DFT results

formula, space group, system, theory, remark, result
B2NAs, P-4m2, -0.5% biaxial strain in the (110) plane, GFN1-xTB (tight binding), -, "energy relative to the unstrained cell 0.672 meV/atom; mean in-plane stress, positive in tension -2.261 GPa"
famatinite Cu₃SbS₄, "I4̄2m, tetragonal", "(100) biaxial strain, ε = +1.5%", PET-OMat-S (machine-learned potential), -, "energy relative to the unstrained cell 1.755 meV/atom; mean in-plane stress, positive in tension 0.977 GPa"
tetragonal PbSnTe₂, "P4/mmm, tetragonal", "+2.4% uniaxial deformation along [001], cell otherwise fixed", DFT (PBEsol), -, "energy relative to the unstrained cell 6.769 meV/atom; uniaxial stress, positive in tension 2.669 GPa"
Zr3Nb2O10, C2/m, -1.6% uniaxial strain along [100], DFT (PBEsol), -, "energy relative to the unstrained cell 1.413 meV/atom; uniaxial stress, positive in tension -2.867 GPa"
wurtzite zinc selenide, -, "(0001) biaxial strain, ε = +2%", Stillinger-Weber (force field), -, "energy relative to the unstrained cell 6.552 meV/atom; mean in-plane stress, positive in tension 2.376 GPa"
tetragonal InGa₃Al₂P₆, "P4̄m2, tetragonal", "(110) in-plane biaxial strain of -3%, no out-of-plane cell relaxation", DFT (PBEsol), -, "energy relative to the unstrained cell 23.90 meV/atom; mean in-plane stress, positive in tension -6.341 GPa"
Fe2CoNi, P4/mmm, +2% biaxial strain in the (001) plane, DFT (PBEsol), doubtful, energy relative to the unstrained cell 4.940 meV/atom
orthorhombic MgZnSnO₄, "Imma, orthorhombic", "(001) biaxial strain, ε = +0.8%", DFT (PBEsol), -, "energy relative to the unstrained cell 0.571 meV/atom; mean in-plane stress, positive in tension 1.128 GPa"
h-BN, P63/mmc, -1.2% uniaxial strain along [11-20], DFT-LDA, -, "energy relative to the unstrained cell 3.784 meV/atom; uniaxial stress, positive in tension -10.85 GPa"
orthorhombic barium titanate, "Amm2, orthorhombic", "(100) in-plane biaxial strain of +2%, no out-of-plane cell relaxation", rigid-ion Morse (force field), doubtful, "energy relative to the unstrained cell 10.67 meV/atom; mean in-plane stress, positive in tension 6.321 GPa"
monoclinic W₂MoGe₃Si₃, "Cm, monoclinic", "(001) biaxial strain, ε = -1.5%", SevenNet-l3i5 (machine-learned potential), -, "energy relative to the unstrained cell 7.654 meV/atom; mean in-plane stress, positive in tension -5.737 GPa"
hexagonal TaMoTe₄, "P6̄m2, hexagonal", "(0001) in-plane biaxial strain of +2.4%, no out-of-plane cell relaxation", rev-vdW-DF2, doubtful, energy relative to the unstrained cell 12.87 meV/atom